## clean Co(0001) surface, MoF6 adsorbed, 0.84 nm² supercell
r2SCAN+rVV10 results
shortest distance from the molecule's F to the surface's Co: 2.01 Å
maximum relative elongation of the molecule's Mo–F bonds on adsorption: 9 %
q<sub>Bader</sub> of the adsorbed molecule: -1.01 e